Simulation summary

Compound & Symmetry & Method & Elastic shear modulus [GPa] & Tensile modulus [GPa] \\
\hline
BiV2Te3I & P3m1 & r2SCAN+D4 & 17 & 43 \\
SSbTa$_{4}$ & Pmma, No. 51 & r2SCAN meta-GGA & 25 & 64 \\
Cd$_{3}$MgTe$_{4}$ & R3m, No. 160 & r2SCAN meta-GGA & 14 & 37 \\
In$_{3}$LuO$_{6}$ & P1, No. 1 & r2SCAN meta-GGA & 64 & 169 \\
N$_{3}$NdW & Pca2$_{1}$, No. 29 & r2SCAN meta-GGA & 76 & 203 \\
PtAlSi & P4/nmm & r2SCAN meta-GGA & 32.7 & 91.9 \\
NaLaSe2 & C2/m & r2SCAN+rVV10 & 24 & 60 \\
AlF$_{5}$Mg & C2/c, No. 15 & r2SCAN meta-GGA & 51 & 120 \\
ReFeP & Pnma & r2SCAN meta-GGA & 176 & 444 \\
CdTe$_{2}$ & Pnnm, No. 58 & r2SCAN+rVV10 & 12 & 33 \\
B$_{4}$Rh$_{2}$V$_{3}$ & Immm, No. 71 & r2SCAN meta-GGA & 148 & 374 \\
N$_{3}$SrZr$_{2}$ & P6$_{3}$/mmc, No. 194 & r2SCAN meta-GGA & 106 & 266 \\
Bi$_{3}$C$_{8}$Cs & P2$_{1}$/m, No. 11 & r2SCAN+rVV10 & 34 & 85 \\
angelellite (As$_{2}$Fe$_{4}$O$_{11}$) & - & r2SCAN+U & 66 & 169 \\
Cu7Al2O10 & P-1 & r2SCAN+U+rVV10 & 39 & 106 \\
zinc-blende CuI & - & r2SCAN meta-GGA & 16 & 42 \\
Al$_{2}$GaSb$_{3}$ & Pmn2$_{1}$, No. 31 & r2SCAN+rVV10 & 33 & 83 \\
N$_{3}$RbZr$_{2}$ & P$\bar{3}$m1, No. 164 & r2SCAN meta-GGA & 80 & 200 \\
Ba$_{2}$O$_{10}$Rh$_{2}$Sc$_{4}$Si$_{2}$Sr$_{3}$ & I4/mmm, No. 139 & DFT (PBEsol) & 59 & 149 \\
Hf3Sn5O16 & C2 & r2SCAN+rVV10 & 86 & 226 \\
Al12Mo12O35N & Cm & r2SCAN+U & 61 & 158 \\
KNa2Cu2AgP2 & P2/c & r2SCAN meta-GGA & 21 & 54 \\
Co$_{2}$GeNaO$_{8}$Pt & C2/m, No. 12 & r2SCAN meta-GGA & 42 & 104 \\
Tb2PtSn & P21/m & r2SCAN meta-GGA & 37 & 96 \\
Ba$_{6}$Cu$_{6}$La$_{3}$O$_{25}$Ta$_{3}$ & Pmmm, No. 47 & r2SCAN meta-GGA & 83 & 209 \\
Al$_{2}$As$_{4}$HgSi & I$\bar{4}$2m, No. 121 & r2SCAN+rVV10 & 40 & 103 \\
HfGeO4 & P21/c & r2SCAN meta-GGA & 58 & 155 \\
C$_{5}$N$_{10}$Na$_{12}$ & C2/m, No. 12 & r2SCAN+rVV10 & 19 & 49 \\
GaGe$_{4}$InN$_{8}$Na$_{2}$ & P1, No. 1 & r2SCAN+rVV10 & 77 & 199 \\
BeLiN$_{4}$PSn & Pc, No. 7 & r2SCAN meta-GGA & 107 & 263 \\
Ag$_{2}$Au$_{21}$Ba$_{4}$Cs$_{2}$ & C2/m, No. 12 & r2SCAN meta-GGA & 11 & 29 \\
LiNiAl2 & P63/mmc & r2SCAN meta-GGA & 61 & 151 \\